Simulation summary

Crystal	Space group	Case	Functional	Result	observed
yttrium lutetium nickel antimonide Y₃LuNi₄Sb₄	P4̄3m	-	GGA-PBEsol	density 7.912 g cm⁻³; mean nearest-neighbour distance 2.700 angstrom; length of lattice vector a 6.250 angstrom; average nearest-neighbor distance around Lu (CN = 4) 2.686 angstrom; average nearest-neighbor distance around Y (CN = 4) 2.713 angstrom	-
sodium molybdenum oxide NaMoO₂	R3̄m	-	GGA-PBEsol	density 6.129 g cm⁻³; mean nearest-neighbour distance 2.161 angstrom; length of lattice vector a 2.824 angstrom; c-axis lattice parameter 17.77 angstrom; mean Mo-site bond distance (CN = 6) 2.119 angstrom	a = 2.92, c = 17.12 Å (α-NaFeO2 type)
ordered Zr₀.₅Ti₀.₅NbN₂	I4̄m2	-	GGA-PBE	density of states N(E) averaged over approximately EF ± 0.2 eV 0.468 states/eV per atom	-
ordered Sc₀.₅Ga₀.₅N	P4̄m2	at the lattice parameters of ScAlN₂	mBJ	calculated Eg 3.38 eV	-